Computed values

PBEsol on r²SCAN geometries run on RhAl (Pm-3m), vacancy-assisted Li migration, on Rh's site, paired with a vacancy of Rh (remark: the same calculation in r2SCAN missed its lab check; an upper bound) finished: activation energy of diffusion at a fixed vacancy concentration = 3.45 eV
DD-PBE0 on HSE06 geometries run on zinc-blende SiGe, substitutional Cd impurity at the Si site, an ordered alloy, charge -1, spin 1/2, about Cs symmetry, nucleus: Si with 4 Ge at 2.38 to 2.41 Å, 6.24 Å from the atom with the most spin (remark: sensitive to the k-mesh; the isotropic part lacks core polarization) finished: isotropic ²⁹Si hyperfine coupling a = -6.41 MHz, axial ²⁹Si hyperfine coupling b (A∥ = a + 2b) = -3.00 MHz